Calculated properties

formula  symmetry  case  method  result
NaIrSe2  P-3m1  -  HSE06  computed smallest direct gap 1.96 eV; computed band gap including spin-orbit coupling 1.79 eV
Sc2AgS  Cmcm  (010) surface  r2SCAN  work function 3.1 eV
Hf2Ni3Al5  Fm-3m, #225  -  r2SCAN  crystallographic density Dx 7.58 g/cm³; signed distance to the hull of all other phases (positive above) 177 meV/atom; cohesive energy (E_coh) 4.95 eV per atom; D(EF) 0.65 per eV per atom
Ba2Mg2Al15  R-3m, #166  -  r2SCAN+rVV10  cell volume per atom 20 Å^3/atom
LuFe10Si2  Immm, #71  -  r2SCAN  crystallographic density Dx 7.93 g/cm³; signed distance to the hull of all other phases (positive above) 23 meV/atom; cohesive energy (E_coh) 4.83 eV per atom; D(EF) 0.56 per eV per atom
V4SiC2  Cmcm, #63  -  r2SCAN  compression modulus 242 GPa
cubic strontium titanium oxide  -  O_i  r2SCAN, against HSE06's band edges  EA − EV 2.13 eV; depth of the defect's deepest level from the nearer band edge 1.21 eV
CaH(BH4)  Pmn21, #31  -  r2SCAN  cell volume per atom 9 Å^3/atom